Computed values

[r2SCAN meta-GGA] Au3La2Sb [Pmm2]: electrons per atom (filled shells, La 5d) = 2.1, band centre from the Fermi level (filled shells, La 5d) = -2.78 eV, electrons per atom (filled shells, La 4f) = 0.2, band centre from the Fermi level (filled shells, La 4f) = -2.04 eV, electrons per atom (filled shells, Au 5d) = 9.6, band centre from the Fermi level (filled shells, Au 5d) = -4.87 eV
[r2SCAN meta-GGA] Sn2AlY2 [P4/mbm]: electrons per atom (filled shells, Y 4d) = 2.2, band centre from the Fermi level (filled shells, Y 4d) = -2.30 eV, electrons per atom (filled shells, Al 3p) = 2.2, band centre from the Fermi level (filled shells, Al 3p) = -3.40 eV, electrons per atom (filled shells, Sn 5s) = 1.3, band centre from the Fermi level (filled shells, Sn 5s) = -8.25 eV
[r2SCAN meta-GGA] Ba4Rh3NbO12 [R-3m]: electrons per atom (filled shells, O 2p) = 5.0, band centre from the Fermi level (filled shells, O 2p) = -3.50 eV
[r²SCAN+rVV10] C8H24Cu5N34 [P-1]: electrons per atom (filled shells, Cu 3d) = 9.3, band centre from the valence band top (filled shells, Cu 3d) = -2.49 eV, electrons per atom (filled shells, C 2p) = 3.0, band centre from the valence band top (filled shells, C 2p) = -5.65 eV, electrons per atom (filled shells, N 2p) = 3.3, band centre from the valence band top (filled shells, N 2p) = -5.39 eV
[r2SCAN meta-GGA] Zn2AgFe [P4/mmm]: electrons per atom (filled shells, Fe 3d) = 6.9, band centre from the Fermi level (filled shells, Fe 3d) = -2.75 eV, electrons per atom (filled shells, Ag 4d) = 9.9, band centre from the Fermi level (filled shells, Ag 4d) = -5.39 eV, electrons per atom (filled shells, Zn 3d) = 10, band centre from the Fermi level (filled shells, Zn 3d) = -7.68 eV
[r2SCAN meta-GGA] IrNiCrMo [Pmmm]: electrons per atom (filled shells, Mo 4d) = 5.3, band centre from the Fermi level (filled shells, Mo 4d) = -3.17 eV, electrons per atom (filled shells, Cr 3d) = 5.1, band centre from the Fermi level (filled shells, Cr 3d) = -2.20 eV, electrons per atom (filled shells, Ni 3d) = 8.7, band centre from the Fermi level (filled shells, Ni 3d) = -2.36 eV
[r2SCAN meta-GGA] AuCu3-type In3Sc: electrons per atom (filled shells, Sc 3d) = 2.0, band centre from the Fermi level (filled shells, Sc 3d) = -1.75 eV, electrons per atom (filled shells, In 5s) = 1.1, band centre from the Fermi level (filled shells, In 5s) = -5.70 eV, electrons per atom (filled shells, In 5p) = 2.1, band centre from the Fermi level (filled shells, In 5p) = -3.52 eV
[r²SCAN+U] Cr2Mg2O7 [P-1]: electrons per atom (filled shells, Cr 3d) = 3.9, band centre from the valence band top (filled shells, Cr 3d) = -4.75 eV, electrons per atom (filled shells, O 2p) = 4.9, band centre from the valence band top (filled shells, O 2p) = -3.97 eV
[r2SCAN meta-GGA] Cu5Pt2Mn [Pbam]: electrons per atom (filled shells, Mn 3d) = 5.5, band centre from the Fermi level (filled shells, Mn 3d) = -3.13 eV, electrons per atom (filled shells, Pt 5d) = 9.2, band centre from the Fermi level (filled shells, Pt 5d) = -3.39 eV, electrons per atom (filled shells, Cu 3d) = 9.8, band centre from the Fermi level (filled shells, Cu 3d) = -2.71 eV
[r2SCAN meta-GGA] Ba2SnO8H8 [P2_1/c]: electrons per atom (filled shells, Ba 5p) = 5.9, band centre from the valence band top (filled shells, Ba 5p) = -9.76 eV, electrons per atom (filled shells, Sn 5s) = 0.7, band centre from the valence band top (filled shells, Sn 5s) = -6.50 eV, electrons per atom (filled shells, Sn 5p) = 1.0, band centre from the valence band top (filled shells, Sn 5p) = -3.90 eV
[r2SCAN meta-GGA] BeRbF3 [P2_12_12_1]: electrons per atom (filled shells, Rb 4p) = 6.0, band centre from the valence band top (filled shells, Rb 4p) = -6.40 eV, electrons per atom (filled shells, F 2p) = 5.7, band centre from the valence band top (filled shells, F 2p) = -1.30 eV
[r2SCAN meta-GGA] AuY4SeS2 [P2/m]: electrons per atom (filled shells, Y 4d) = 2.2, band centre from the Fermi level (filled shells, Y 4d) = -3.19 eV, electrons per atom (filled shells, Au 5d) = 9.5, band centre from the Fermi level (filled shells, Au 5d) = -5.33 eV, electrons per atom (filled shells, Se 4p) = 4.6, band centre from the Fermi level (filled shells, Se 4p) = -4.69 eV
[r²SCAN+rVV10] C20H26FNO2 [P1]: electrons per atom (filled shells, C 2p) = 2.9, band centre from the valence band top (filled shells, C 2p) = -3.93 eV, electrons per atom (filled shells, H 1s) = 0.7, band centre from the valence band top (filled shells, H 1s) = -4.30 eV, electrons per atom (filled shells, O 2p) = 4.4, band centre from the valence band top (filled shells, O 2p) = -3.83 eV
[r2SCAN meta-GGA] Ca3GeO4Cl2 [Pnma]: electrons per atom (filled shells, Ge 4s) = 0.5, band centre from the valence band top (filled shells, Ge 4s) = -5.93 eV, electrons per atom (filled shells, Ge 4p) = 1.0, band centre from the valence band top (filled shells, Ge 4p) = -3.21 eV, electrons per atom (filled shells, O 2p) = 5.2, band centre from the valence band top (filled shells, O 2p) = -1.53 eV
[r2SCAN meta-GGA] InCu2Pd5La2 [P4/mbm]: electrons per atom (filled shells, Cu 3d) = 9.7, band centre from the Fermi level (filled shells, Cu 3d) = -3.26 eV, electrons per atom (filled shells, In 5s) = 1.2, band centre from the Fermi level (filled shells, In 5s) = -5.83 eV, electrons per atom (filled shells, In 5p) = 2.2, band centre from the Fermi level (filled shells, In 5p) = -2.46 eV
[r2SCAN meta-GGA] Os2ZnSr6O12 [C2/m]: electrons per atom (filled shells, Zn 3d) = 9.9, band centre from the valence band top (filled shells, Zn 3d) = -5.06 eV, electrons per atom (filled shells, Os 5d) = 5.3, band centre from the valence band top (filled shells, Os 5d) = -4.47 eV, electrons per atom (filled shells, O 2p) = 5.2, band centre from the valence band top (filled shells, O 2p) = -3.21 eV
[r2SCAN meta-GGA] Au9Ca2Ba [R-3m]: electrons per atom (filled shells, Ba 5p) = 6.0, band centre from the Fermi level (filled shells, Ba 5p) = -13.88 eV, electrons per atom (filled shells, Au 5d) = 9.8, band centre from the Fermi level (filled shells, Au 5d) = -4.63 eV
[r2SCAN meta-GGA] AuCuV [P4/nmm]: electrons per atom (filled shells, V 3d) = 3.9, band centre from the Fermi level (filled shells, V 3d) = -1.57 eV, electrons per atom (filled shells, Cu 3d) = 9.8, band centre from the Fermi level (filled shells, Cu 3d) = -2.77 eV, electrons per atom (filled shells, Au 5d) = 9.6, band centre from the Fermi level (filled shells, Au 5d) = -5.36 eV
[r2SCAN meta-GGA] MoNbTa [Fmm2]: electrons per atom (filled shells, Ta 5d) = 4.0, band centre from the Fermi level (filled shells, Ta 5d) = -1.89 eV, electrons per atom (filled shells, Nb 4d) = 4.2, band centre from the Fermi level (filled shells, Nb 4d) = -1.83 eV, electrons per atom (filled shells, Mo 4d) = 5.2, band centre from the Fermi level (filled shells, Mo 4d) = -2.15 eV
[r2SCAN meta-GGA] In4Hf2Y [I4/mmm]: electrons per atom (filled shells, Y 4d) = 2.0, band centre from the Fermi level (filled shells, Y 4d) = -1.78 eV, electrons per atom (filled shells, Hf 5d) = 3.1, band centre from the Fermi level (filled shells, Hf 5d) = -1.73 eV, electrons per atom (filled shells, In 5s) = 1.0, band centre from the Fermi level (filled shells, In 5s) = -6.11 eV
[r2SCAN meta-GGA] SnZnF4 [C2/c]: electrons per atom (filled shells, F 2p) = 5.7, band centre from the valence band top (filled shells, F 2p) = -3.87 eV
[r2SCAN meta-GGA] ZrTaNi [Fmmm]: electrons per atom (filled shells, Zr 4d) = 3.2, band centre from the Fermi level (filled shells, Zr 4d) = -1.95 eV, electrons per atom (filled shells, Ta 5d) = 4.0, band centre from the Fermi level (filled shells, Ta 5d) = -1.88 eV, electrons per atom (filled shells, Ni 3d) = 8.7, band centre from the Fermi level (filled shells, Ni 3d) = -2.64 eV
[r2SCAN meta-GGA] Au2CuTa [P4mm]: electrons per atom (filled shells, Ta 5d) = 4.1, band centre from the Fermi level (filled shells, Ta 5d) = -2.45 eV, electrons per atom (filled shells, Cu 3d) = 9.7, band centre from the Fermi level (filled shells, Cu 3d) = -3.20 eV, electrons per atom (filled shells, Au 5d) = 9.7, band centre from the Fermi level (filled shells, Au 5d) = -4.80 eV
[r²SCAN+rVV10] C7H6N6O6 [P-1]: electrons per atom (filled shells, C 2p) = 2.4, band centre from the valence band top (filled shells, C 2p) = -5.56 eV, electrons per atom (filled shells, H 1s) = 0.5, band centre from the valence band top (filled shells, H 1s) = -7.21 eV, electrons per atom (filled shells, O 2p) = 4.4, band centre from the valence band top (filled shells, O 2p) = -3.85 eV